DFT results

| Compound | Theory | Remark | Calculated Eg,ins [eV] |
|---|---|---|---|
| amorphous Ga0.7Ba0.3O1.35 on GaN | dielectric-dependent PBE0 | a learned potential made the glass | 5.065 |